Al3LiSiAs2 in P3m1, carriers: holes by full matrix elements in PBEsol, on HSE06's bands → hole mobility μh (full matrix elements) 190 cm²/Vs
rock-salt SrTe in Fm-3m, carriers: holes by full matrix elements in PBEsol, on HSE06's bands → hole mobility μh (full matrix elements) 44 cm²/Vs
tetraarsenic trisulfide (As4S3) in P2_1/m, carriers: holes by full matrix elements in PBEsol, on HSE06's bands → hole mobility μh (full matrix elements) 11 cm²/Vs
aluminium vanadate (AlVO4) in Imma, carriers: holes by full matrix elements in PBEsol, on HSE06's bands → hole mobility μh (full matrix elements) 21 cm²/Vs